Computed values

We ran HSE06 ΔSCF on r2SCAN+rVV10 geometries on a surface In atom (bonded to 3 O, and to C of the adsorbate; 0.5 Å below the adsorbate-free surface's top heavy atom) beside reacted (3-dimethylaminopropyl)dimethylindium (split into C6H15InN (on O) and CH3 (on In)) on bare a-InGaZnO$_4$ (coverage 0.86 per nm²) (remark: its lab check passed, but had no case like this; one small patch, and a learned potential made the glass; its calibration, in a metal, may not carry over; other products may be lower) and found that its In 3d5/2 BE (vs. E$_{vac}$ of the adsorbate-free surface, one-point calibration to experiment) is 450.00 eV.

When a free-standing (111) film of 5 cation layers cut from rhombohedral (R3) HfO2 (indexed on a 5.1 × 5.1 × 5.1 Å cell, with 4 H2O taken up on each face per 44 Å² cell, faces named by its polarization as cut) is calculated with r2SCAN on r2SCAN+rVV10 geometries (remark: the same calculation in r2SCAN+rVV10 missed its lab check; the film left that phase as it relaxed, and what it became depends on the search; rough, as the bare film leaves this phase), the ΔE per adsorbed H$_2$O with respect to the clean film (negative when adsorption is favored) is -1.144 eV.

We ran r2SCAN on V$_{Ru}$ migration in ruthenium in P6$_3$/mmc (self-diffusion) (remark: not checked against measurements) and found that its migration energy for three-dimensional diffusion is 2.34 eV.

We ran r2SCAN+rVV10 on the band of the skeletal bend at N bonded to two C and Hf (mixed with the skeletal bend at Hf bonded to three N and two O; the lower in wavenumber of 2 such; 2 modes per cell) at the reacting site after the step O-H* + Hf(NEtMe)4 → O-Hf(NEtMe)3* + HNEtMe on alpha-cristobalite SiO$_2$ (101) surface carrying 4.9 × 10¹⁴ single silanols/cm² (1.6 nm² cell) (remark: such values missed their lab check in r2SCAN+rVV10; the product may have lower forms; less sure, as it couples to atoms that were held) and found that its intensity-weighted ⟨ν̃_harm⟩ is 438 1/cm and its harmonic band position after H → D exchange is 385 1/cm.

We ran RPBE//r2SCAN+rVV10 on the reaction SiH3Cl(g) → SiH2Cl* + H* (dissociative adsorption) at two bonded surface atoms (bare Ge and bare Ge) on H/Ge(110) surface, H-covered everywhere but the reaction site (1.36 nm² cell) (remark: not checked against measurements) and found that its adsorption energy before reaction (negative if bound) is 0.20 eV and its energy change on going from the separated reactants to the product is -0.74 eV.

When the reaction O-[C3H9Si]* + Hf(NMe2)4 → O-Hf(NMe2)3* + [C3H9Si]NMe2 (Hf(NMe2)4 = tetrakis(dimethylamido)hafnium) at a full inhibitor layer of (dimethylamino)trimethylsilane (bound by SiMe3(NMe2) + H* → SiC3H9* + C2H7N; 2.0 per nm²), less one molecule per cell, on β-Si$_3$N$_4$(0001) slab carrying 6.0 OH and 6.0 NH surface groups per nm² (1.50 nm² cell) is calculated with r2SCAN+rVV10 (remark: an unconfirmed saddle; the slab has a lower form), the Si–N distance between the reacting atoms in the transition state is 1.91 Å, the Hf–O distance between the reacting atoms in the transition state is 4.05 Å, the Si–O distance between the reacting atoms in the transition state is 2.15 Å and the Hf–N distance between the reacting atoms in the transition state is 2.22 Å.

We ran PBEsol on wurtzite ZnO co-doped with Na (4.17% of cation sites) and Ga (4.17% of cation sites) (stress-free, one quasi-random Zn44Na2Ga2O48 cell) (remark: the same calculation in r2SCAN+rVV10 missed its lab check) and found that its ε∞ (E ⊥ c) is 5.09 and its electronic contribution-only relative permittivity ε$_∞$,33, 3 ∥ c is 5.13.

We ran PBEsol on r2SCAN+rVV10 geometries on anatase-type TiO$_2$ containing 2 interstitial H and 1 Ti-site Pb for every 8 formula units (lowest arrangement found, stress-free, space group P2, the ideal anatase cell's axes a ≤ b) (remark: not checked against measurements) and found that its mean O Born charge Z* parallel to a is -2.94 e, its average Born effective charge of O along the b axis is -2.94 e, its average c-axis Born charge of oxygen is -2.71 e, its mean H Born charge Z* parallel to a is 0.61 e, its average Born effective charge of H along the b axis is 0.61 e and its average c-axis Born charge of hydrogen is 0.33 e.

When the gas-phase dissociation HfCp(NMe2)3 → HfCp(NMe2)2 + NMe2 is calculated with r2SCAN-D4//ωB97X-D3(BJ) (remark: not checked against measurements), the bond dissociation energy D_0 is 3.65 eV.

When the reaction As (adatom) + Si (top layer) → As (top layer) + Si (adatom) (an adatom's exchange into the top layer) on clean Si0.75Ge0.25(001)-2×1, strained to the lattice of Si (−1.0%) (2.36 nm² cell) is calculated with RPBE//r2SCAN+rVV10 (remark: not checked against measurements; a bare dimer is flat rather than buckled in some state; one random arrangement of the alloy), the forward activation energy is 1.26 eV and the activation energy of the reverse reaction is 1.20 eV.

When Cl on Se's site in 2H-WSe2 in P63/mmc is calculated with HSE06 (remark: not converged with the cell's size; this method missed its lab check on levels), the FWHM at 300 K of the luminescence from hole capture by a centre of charge 0 is 0.25 eV.

When atomic N on the Si-terminated tetragonal MoSi2(112) surface (1.2 N atoms/nm², most stable site) is calculated with rev-vdW-DF2, the maximum host-atom displacement is 0.45 Å and the host-lattice distortion energy E$_{dist}$ is 0.32 eV.

We ran PBE0-D3(BJ)//ωB97X-D3(BJ) on the gas-phase dissociative ionization e⁻ + B(OiPr) → B⁺ + OiPr + 2 e⁻ (remark: not checked against measurements) and found that its thermochemical onset at 0 K is 14.85 eV.

When the gas-phase reaction HN(CH3)2 + SiH(NH2)3 → H2 + Si(NH2)3(N(CH3)2) (second reactant: a molecular model of a hydride on nitride; surface modeled: silicon nitride) is calculated with ωB97X-D3(BJ), the entropy change of the reaction at 298 K and 1 bar is -58.9 J/(mol K) and the zero-point energy difference (products minus reactants) is -19.2 kJ/mol.

We ran ωB97X-D3(BJ) on gaseous HfF2(NMe2)⁻ (singlet, anion of: (dimethylamido)difluorohafnium) and found that its ZPE is 2.285 eV.

We ran r2SCAN on the H$_{i}$-N$_{O}$ complex in hexagonal lanthana in P-3m1 (charge 0, at a 6-fold site of O, C3v symmetry, local vibrational mode: the highest of 2, mainly a stretch of N-H) and found that its change in harmonic wavenumber upon deuteration at the defect's H site is -913.6 1/cm, its ν(H)/ν(D) (harmonic, H → D at the defect) is 1.368 and its harmonic wavenumber shift Δν for ¹⁵N-for-¹⁴N substitution at the defect's nitrogen atom is -7.5 1/cm.

We ran HSE06 ΔSCF on r2SCAN geometries on the nearest metal to an H on metal at an O vacancy holding one H (charge +1) in amorphous 4:2:3 indium-gallium-zinc oxide (remark: not checked against measurements; a learned potential made the glass) and found that its 1-standard-deviation spread of the In 3d XPS chemical shift over the 7 sites at which that atom is indium is 0.36 eV.

When O-site vacancy in amorphous quaternary In–Ga–Zn–O, In:Ga:Zn = 1:2:1 (171-atom sample no. 4, Fermi level at the conduction band minimum, against ½O2) is calculated with HISS (remark: a learned potential made the glass; not checked against measurements), the E$_f$ at the most stable site (q = +2) is 3.08 eV and the E$_f$ at the most stable site (q = 0) is 3.33 eV.

When an N vacancy with added 2 F near the interface of Si3N4 on Si(001) (0.1 Å into the Si from interface 1) is calculated with r2SCAN (remark: one site in one model; not checked against measurements), the binding energy (positive if bound) relative to 2 separate atoms of interstitial F 4.5 Å into the amorphous Si3N4 (Fermi level at the VBM of Si) is 5.42 eV, the binding energy (positive if bound) relative to 2 separate atoms of interstitial F 4.5 Å into the amorphous Si3N4 (Fermi level at mid-gap of Si) is 4.38 eV and the binding energy (positive if bound) relative to 2 separate atoms of interstitial F 4.5 Å into the amorphous Si3N4 (Fermi level at the CBM of Si) is 3.39 eV.

We ran DD-r2SCAN on Ca$_{Al}$ in α-aluminum oxide in R-3c (net spin 1 μB at charge 0 and 0 μB at charge -1) (remark: from an extrapolated curve; such barriers missed their lab check, and real ones can be far lower) and found that its classical barrier for hole capture at charge state -1 (configuration-coordinate diagram) is 0.08 eV.

We ran ωB97M-V/SMD//B3LYP-D4 with no outer waters on [Ru(CH$_3$N$_5$)(OH)$_2$(H$_2$O)$_3$]⁺(aq) (octahedral, doublet, ligand bound by 1 ring N, protonated at ring N; ligand, in any protonation state: 5-aminotetrazolate) and found that its ε$_{HOMO}$ is -8.803 eV, its ε$_{LUMO}$ (orbital may be diffuse) is -0.056 eV, its continuum-model energy of solvation is -336.3 kJ/mol and its molecular dipole moment referenced to the center of mass is 6.14 D.

When an adatom of aluminum on the D022 Al$_3$Ta(101) surface whose top layer is aluminum (ideal cut, lowest-energy termination) is calculated with r2SCAN (remark: this method missed its lab check on pure metals' adatoms; this ideal face wouldn't be stable in equilibrium), the barrier height for migration along the [010] direction is 0.84 eV and the E$_{m⊥}$, migration barrier perpendicular to the [010] direction is 1.34 eV.

We ran rev-vdW-DF2//r2SCAN+rVV10 on (dimethylamino)trimethylsilane adsorbed on Pt(111) (clean surface) (1.07 nm² cell) (remark: this method missed its lab check on desorption; its electronic state is in doubt) and found that its molecular adsorption energy (negative if bound) is -1.20 eV.

We ran HSE06-D3//r2SCAN+rVV10 on HCl on fluorinated bixbyite In$_2$O$_3$(111) (3.4 bridging F/nm²) (coverage 0.56 per nm², reacted: split into Cl (on In) and H (on O), 1 Cl-H bond opened) (remark: not checked against measurements; other products may be lower) and found that its reactive adsorption energy relative to the gas-phase molecule (negative = exothermic) is -1.76 eV.

We ran r2SCAN on an O atom (of a hydroxyl; neighbours Ga at 1.96 Å (which has 4 O), Ga at 2.15 Å (6 O), Ga at 2.25 Å (5 O); H at 0.979 Å; 0.98 Å from the defect) at interstitial H (charge +1; as a hydroxyl; nearest metals Ga at 2.5 Å, Ga at 2.7 Å, Ga at 2.8 Å, Ga at 2.8 Å and Ga at 2.8 Å) in amorphous Ga$_2$O$_3$ (a-Ga$_2$O$_3$) (remark: such values missed their lab check; a learned potential made the glass) and found that its ¹⁷O quadrupole coupling constant (C_Q) is -5.29 MHz and its η$_Q$ is 0.47.

We ran ωB97M-V/C-PCM//B3LYP-D4 on Si-Si bond cleavage in Si(SiH$_3$)F$_2$-SiH$_3$ (a cluster model of silicon) by F⁻ in aqueous solution (3 further explicit waters, etchant at 1 mol/L, associative path) (remark: this method missed its lab check; no saddle was found, so a constrained structure stands in for it) and found that its free energy of the Si–Si cleavage transition state TS2 at 25 °C relative to the reactants at infinite separation is 36.5 kJ/mol.

When one NH3 molecule in methylated silica glass (SiCOH) with equal numbers of methyl groups and Si atoms (simulation cell Si$_{22}$C$_{22}$O$_{33}$H$_{66}$) (at one cell's lowest site, centred 1.94 Å from the nearest atom of the undisturbed glass, closest contact H to H 2.29 Å) is calculated with r2SCAN on r2SCAN+rVV10 geometries (remark: not checked against measurements; the glass is a bond-switching model), the solution energy (relative to the free gas, negative if bound) is -0.18 eV.

We ran r2SCAN on lutetium nickel carbide (Lu$_4$Ni$_{13}$C$_4$) in Cmmm (r2SCAN structure, axes c < a < b) and found that its ρλ along the a axis at constant λ is 25.0 ×10⁻¹⁶ Ω m², its b-axis ρ₀λ figure of merit in the constant-mean-free-path approximation is 22.5 ×10⁻¹⁶ Ω m², its c-axis ρ₀λ figure of merit in the constant-mean-free-path approximation is 27.8 ×10⁻¹⁶ Ω m² and its resistivity-mean free path product ρλ in the constant-λ approximation (from the orientationally averaged conductivity) is 24.9 ×10⁻¹⁶ Ω m².

We ran HSE06 on a threefold-coordinated Ga atom with one dangling bond and three N neighbours, near the interface between Al$_2$O$_3$ and Al$_{0.25}$Ga$_{0.75}$N(0001) (0.8 Å into the Al0.25Ga0.75N from interface 1, the Ga face, (0001), of Al0.25Ga0.75N against Al2O3) (remark: one site in one model; this method missed its lab check) and found that its isotropic hyperfine coupling constant A$_{iso}$ of the 69Ga nucleus with the most spin density, charge state 0 is 2879.3 MHz.

When the etch step *Al + *NH2 + HF(g) → *Al-F + NH3(g) (HF turning NH2 into NH3) on AlN(0001) with 3 NH$_2$ + 1 NH$_3$ per four top-layer Al atoms, one on each (1.00 nm² cell) is calculated with r2SCAN+rVV10 (remark: not checked against measurements; a higher saddle may lie on the way; the polar slab has an unscreened field; the saddle covers only a later part of the step; the saddle covers only part of the step), the reverse activation barrier with respect to the adsorbed final state is 1.23 eV.

When the antiphase domain boundary on (110) in iron monoaluminide in Pm-3m (with a shift of 1/2[1-11]) is calculated with r2SCAN (remark: this method missed its lab check), the planar fault energy is 107 mJ/m².

When a Ta atom (in C8H24N4Ta; bonded to 4 N, and to Si of the surface) of reacted Ta(NMe2)5 (split into C6H18N3Ta (on Si) and 2 × C2H6N (on Si)) on adsorbate-free Si(100) with buckled Si-Si dimers in a p(2×2) arrangement (coverage 0.85 per nm²) is calculated with r2SCAN on r2SCAN+rVV10 geometries (remark: other products may be lower; less sure, as electrons probably drifted into a level that the hole pulls down), the Bader atomic charge q(Ta) in the core-hole final state, hole charge counted is 1.67 e and the number of electrons gained by the adsorbate on core-hole formation from Bader analysis, which overestimates the charge transfer is 0.68.